Calculated properties

r2SCAN gives TiPtPdZn [I-4m2] a mass per unit volume of 11.80 g/cc, a nearest-neighbor distance averaged over all atoms of 2.714 Å, a unit-cell parameter a of 3.972 Å, a unit cell dimension c of 7.402 Å and a mean distance between the titanium site and the 12 closest atoms of 2.746 Å.
LDA+U+SOC predicts that Sc3GaO [Pm-3m, #221] (fixed Sc3FeO cell) has an average DOS within approximately ±0.2 eV of the Fermi level of 0.611 states/eV per atom.
WC predicts that NiCu3 [Pm-3m, #221] (fixed PtCu3 cell) has an average DOS within approximately ±0.2 eV of the Fermi level of 0.718 states/eV per atom, an average Fermi velocity of 3.711 10⁵ m/s and a maximum spin magnetic moment on a single atom of 0.000 Bohr magnetons.
MACE-MPA-0 (machine-learned potential) predicts that AuPt2Zn [I-4m2] (-1% biaxial strain in the (001) plane) (remark: without LO-TO splitting) has a highest Γ-point phonon frequency of 156 cm⁻¹.